| crystal | space group | case | functional | remark | result |
|---|---|---|---|---|---|
| CuGaSn2O6 | R3 | - | r2SCAN+D3(BJ) | doubtful | density of states within about 0.2 eV of the Fermi energy 0.167 states/eV per atom |
| MgCu6Zn | P4/mmm | - | DFT-r2SCAN | - | density of states within about 0.2 eV of the Fermi energy 0.275 states/eV per atom |
| Si3C | P3m1 | - | DFT (LDA) | - | density of states within about 0.2 eV of the Fermi energy 0.249 states/eV per atom; mean carrier speed at the Fermi energy 5.607 10⁵ m/s |
| Ru7Rh3 | P3m1 | +3% biaxial strain in the (10-10) plane | DFT-PBE | - | density of states within about 0.2 eV of the Fermi energy 1.050 states/eV per atom |
| HfNbS4 | - | freestanding sheet, +2% biaxial strain in its plane | DFT-PBEsol | - | density of states within about 0.2 eV of the Fermi energy 0.484 states/eV per atom |
| hexagonal close-packed tantalum | - | - | rev-vdW-DF2 | - | density of states within about 0.2 eV of the Fermi energy 1.258 states/eV per atom; mean carrier speed at the Fermi energy 5.067 10⁵ m/s |
| TiCoAgAl | P4mm | - | DFT-PBE | - | density of states within about 0.2 eV of the Fermi energy 0.823 states/eV per atom; mean carrier speed at the Fermi energy 2.868 10⁵ m/s; spin polarization near EF 26.17 %; maximum local spin moment 0.461 μ_B; direction-averaged Drude plasma frequency 4.113 eV; in-plane Drude plasma frequency 4.457 eV |
| Zr3VC4 | Pm-3m | - | r2SCAN+rVV10 | - | density of states within about 0.2 eV of the Fermi energy 0.323 states/eV per atom |
| NiCu | C2/m | - | DFT-r2SCAN | doubtful | density of states within about 0.2 eV of the Fermi energy 1.031 states/eV per atom |
| SnPtTe4 | P2/m | - | rev-vdW-DF2 | - | density of states within about 0.2 eV of the Fermi energy 0.420 states/eV per atom |
| MnFeCo6 | P4/mmm | - | DFT-PBE | - | density of states within about 0.2 eV of the Fermi energy 1.454 states/eV per atom; spin polarization near EF 39.13 %; maximum local spin moment 2.176 μ_B |
| MnIn2TiO6 | P-6m2 | -3% uniaxial strain along [11-20] | revPBE | doubtful: the average over energy may be far from the value at the Fermi level itself, and can even change the other way | density of states within about 0.2 eV of the Fermi energy 0.318 states/eV per atom; spin polarization near EF 18.97 % |